Simulation summary

* monoclinic Pd$_8$SbSe$_2$(110) slab (#12), 7.7 Å film: r2SCAN meta-GGA average nearest-neighbor distance 2.475 Å, z$_{max}$ − z$_{min}$ of the slab's atomic positions 7.502 Å, separation of the closest pair of atoms 2.418 Å
* Sc3As2S (Immm), (001) surface, 11.3 Å film: AM05 electronic density of states near the Fermi level (within about 0.2 eV) 0.473 states/eV per atom
* Mg2HgZnS4 (P3m1), (11-20) surface, 9.9 Å film: SG4 (remark: doubtful: it includes the strain energy of another functional's geometry) specific surface energy 0.4 J/m²
* cubic HfSeTe(100) slab (#216), 9.7 Å film: r2SCAN meta-GGA IP 5.1 eV
* tetragonal Ga$_6$Sr(101) slab (#125), 11.9 Å film: GGA-PBEsol average nearest-neighbor distance 2.671 Å, z$_{max}$ − z$_{min}$ of the slab's atomic positions 10.79 Å, separation of the closest pair of atoms 2.453 Å
* orthorhombic N$_3$Ta$_2$V$_2$ (#69): BEEF-vdW calculated VBM–CBM gap 0.0 eV
* Ta3Mo2Rh (P4/mmm), Fe substituting for Mo, 1 in 8: SOGGA substitution energy E$_{sub}$ 0.3 eV
* gupeiite (Fe$_3$Si), platinum replacing iron (next to 4 Fe and 4 Si), 1 in 24: MACE-MPA-0 (machine-learned potential) substitution energy E$_{sub}$ 0.0 eV
* tetragonal Si$_{10}$TiW$_4$ (#139), aluminum replacing silicon (site 5 of 5), 5% Al: GGA-PBEsol electronic density of states near the Fermi level (within about 0.4 eV) 0.241 states/eV per atom
* BeZnTe2 (I-42d), (110) surface, 10.3 Å film: HSE06 hybrid DFT IP 5.7 eV
* Sr3Al2SnGe (Imm2), neutral Al-on-Sn antisite, 35-atom cell: r2SCAN meta-GGA largest displacement magnitude among host-lattice atoms 0.080 Å
* Sc3GaN4 (C2/m): M08-HX calculated largest energy gap near the Fermi level 4.227 eV, calculated energy gap between occupied and unoccupied states 4.227 eV
* 4H-CSi (#186), manganese replacing silicon (site 2 of 2), 1 in 16: r2SCAN meta-GGA a 3.084 Å, lattice parameter c 10.12 Å, mean dopant–neighbour distance over the 4 closest atoms 1.965 Å, ΔV/V (per-atom volumes) 0.911 %
* monoclinic AlAsGa$_2$Te$_3$(010) slab (#8), 8.2 Å film: GGA-PBEsol IP 5.2 eV
* UB2 (P6/mmm), La substituting for U, 1 in 12: r²SCAN-L electronic density of states near the Fermi level (within about 0.4 eV) 1.024 states/eV per atom
* tetragonal AgCaGeNi (#129): GGA-PBEsol (remark: without LO-TO splitting) highest Γ-point phonon frequency 263 cm-1
* monoclinic I$_4$Zr (#15), neutral zirconium vacancy defect, 40-atom cell, Zr-rich: r²SCAN+D3(BJ) defect formation energy 6.3 eV
* rhombohedral Ga$_8$NP$_7$ (#146), neutral antisite phosphorus on the gallium sublattice (site 1 of 4), 32-atom cell: HISS calculated largest energy gap near the Fermi level 1.087 eV, calculated energy gap between occupied and unoccupied states 1.087 eV
* tetragonal IrMo (#123): HSE06 hybrid DFT calculated VBM–CBM gap 0.0 eV [experimental value: IrMo (Pmma): band gap = 0 eV (a metal, no gap)]
* tetragonal CuTiZr$_2$(110) slab (#123), 8.7 Å film: HSE06 hybrid DFT electronic density of states near the Fermi level (within about 0.2 eV) 0.827 states/eV per atom
* La2SnSe5, (100) film, about 12 Å thick (on the ordered crystal's own axes), with Te for the outermost Se: r2SCAN meta-GGA electronic density of states near the Fermi level (within about 0.2 eV) 0.103 states/eV per atom
* HfPt9Sn2 (P4/mmm), neutral Pt vacancy (site 2 of 4), 24-atom cell: mBEEF (remark: doubtful: the average over energy may be far from the value at the Fermi level itself, and can even change the other way) electronic density of states near the Fermi level (within about 0.4 eV) 0.322 states/eV per atom
* cubic K$_2$NbO$_6$Ru (#225), neutral hydrogen at an interstitial site, 40-atom cell, from the pure elements: HSE06 hybrid DFT (remark: doubtful: it includes the strain energy of another functional's geometry) defect formation energy -1.6 eV
* tetragonal Cu$_3$Pt(100) slab (#139), 5.6 Å film: GGA-PBEsol electronic density of states near the Fermi level (within about 0.2 eV) 0.392 states/eV per atom